Simulation summary

[r2SCAN+D3(BJ)] Rb2LiRhH6 (P-3m1, no. 164): mean electron mass = 1.11 electron masses
[r2SCAN+rVV10] Sn2PtS6 (R-3, no. 148): mean electron mass = 0.90 electron masses